Formula & Functional & Stark-effect dipole Δp$_{z}$ [D] \\
\hline
neutral OV defect in 3C-SiC strained by (+2%, +2%, −1.5%) & ΔSCF r2SCAN with Berry-phase dipoles & -0.589 \\